{"compound": "AgVO3", "space_group": "R3c", "system": "(10-11) surface", "method": "r²SCAN+rVV10", "remark": "may be polar", "surface formation energy [J m⁻²]": 0.83}
{"compound": "HgCd2(11-23) surface", "space_group": "P63/mmc, #194", "method": "r²SCAN+rVV10", "remark": "perhaps lowered by a distortion", "surface formation energy [J m⁻²]": 0.67}
{"compound": "Rb2Pd(211) surface", "space_group": "Fm-3m, #225", "method": "r2SCAN meta-GGA", "surface formation energy [J m⁻²]": 0.23}
{"compound": "Ag3VSe4", "space_group": "P-43m", "system": "(311) surface", "method": "r²SCAN+rVV10", "remark": "may be polar", "surface formation energy [J m⁻²]": 0.49}
{"compound": "ordered Zr0.5Ti0.5O2(001) surface", "space_group": "I41/a, #88", "method": "r²SCAN+rVV10", "surface formation energy [J m⁻²]": 1.37}
{"compound": "ordered PbTe0.2S0.8(101) surface", "space_group": "I4/m, #87", "method": "r2SCAN meta-GGA", "surface formation energy [J m⁻²]": 0.24}
{"compound": "HfCu4Si2(111) surface", "space_group": "P42/mnm, #136", "method": "r2SCAN meta-GGA", "surface formation energy [J m⁻²]": 1.83}
{"compound": "Zr2CuGa3(310) surface", "space_group": "Cm, #8", "method": "r2SCAN meta-GGA", "surface formation energy [J m⁻²]": 1.69}
{"compound": "TiCl2(0001) surface", "space_group": "P63/mmc, #194", "method": "r²SCAN+rVV10", "surface formation energy [J m⁻²]": 0.14}
{"compound": "ScTi2Ru3(110) surface", "space_group": "P4/mmm, #123", "method": "r2SCAN meta-GGA", "surface formation energy [J m⁻²]": 2.56}
{"compound": "Ti5Pt5AlGe2Si2(103) surface", "space_group": "I-4m2, #119", "method": "r2SCAN meta-GGA", "surface formation energy [J m⁻²]": 1.93}
{"compound": "Sr2NbO4", "space_group": "I4/mmm", "system": "(110) surface", "method": "r²SCAN+rVV10", "surface formation energy [J m⁻²]": 1.16}
{"compound": "Ba4ZnGaN4(001) surface", "space_group": "P-1, #2", "method": "r²SCAN+rVV10", "surface formation energy [J m⁻²]": 0.76}
{"compound": "SiO(SeO3)", "space_group": "P21/c, #14", "system": "(001) slab", "method": "r²SCAN+rVV10", "surface formation energy [J m⁻²]": 0.20}
{"compound": "Cs3Al3OSe4S(100) surface", "space_group": "P-1, #2", "method": "r2SCAN meta-GGA", "surface formation energy [J m⁻²]": 0.09}
{"compound": "Rb2TiIr2WO12", "space_group": "Cm", "system": "(011) surface", "method": "r2SCAN meta-GGA", "surface formation energy [J m⁻²]": 0.67}
{"compound": "Pb6SiO8", "space_group": "P63mc", "system": "(21-30) surface", "method": "r2SCAN meta-GGA", "surface formation energy [J m⁻²]": 0.30}
{"compound": "TlFeO3(100) surface", "space_group": "Pnma, #62", "method": "r²SCAN+U", "surface formation energy [J m⁻²]": 1.07}
{"compound": "ordered AlSb0.5As0.5(110) surface", "space_group": "I-42d, #122", "method": "r2SCAN meta-GGA", "surface formation energy [J m⁻²]": 0.73}
{"compound": "Ca2CuZnAl2Sb2O12", "space_group": "P42/n", "system": "(001) surface", "method": "r2SCAN meta-GGA", "remark": "may be polar", "surface formation energy [J m⁻²]": 1.60}
{"compound": "Nd3MoCr2B12(110) surface", "space_group": "C2/m, #12", "method": "r2SCAN meta-GGA", "surface formation energy [J m⁻²]": 2.44}
{"compound": "Li2BaGeS4(100) surface", "space_group": "I-42m, #121", "method": "r2SCAN meta-GGA", "surface formation energy [J m⁻²]": 0.49}
{"compound": "Hg2Cd(101) surface", "space_group": "Pnnm, #58", "method": "r2SCAN meta-GGA", "surface formation energy [J m⁻²]": 0.29}
{"compound": "zircon-type YPO4(100) surface", "method": "r2SCAN meta-GGA", "surface formation energy [J m⁻²]": 0.76}
{"compound": "CrNiSb2", "space_group": "P-3m1", "system": "(10-12) surface", "method": "r2SCAN meta-GGA", "surface formation energy [J m⁻²]": 0.93}
{"compound": "Hf4GeSe9(0001) surface", "space_group": "R-3m, #166", "method": "r²SCAN+rVV10", "surface formation energy [J m⁻²]": 0.16}
{"compound": "HfTi2Nb4Mo(71-2) surface", "space_group": "C2/m, #12", "method": "r2SCAN meta-GGA", "surface formation energy [J m⁻²]": 2.20}
{"compound": "osarsite (OsAsS)", "space_group": "P21/c, #14", "system": "(010) slab", "method": "r2SCAN meta-GGA", "surface formation energy [J m⁻²]": 1.49}
{"compound": "Cd3SiAs6(110) surface", "space_group": "Pnn2, #34", "method": "r²SCAN+rVV10", "surface formation energy [J m⁻²]": 0.64}
{"compound": "MgGe(101) surface", "space_group": "P4/mmm, #123", "method": "r2SCAN meta-GGA", "surface formation energy [J m⁻²]": 0.54}
{"compound": "MoAs2Te2", "space_group": "P3m1", "system": "(11-20) surface", "method": "r2SCAN meta-GGA", "surface formation energy [J m⁻²]": 0.77}
{"compound": "AlRe3O12(11-23) surface", "space_group": "R3m, #160", "method": "r2SCAN meta-GGA", "surface formation energy [J m⁻²]": 0.28}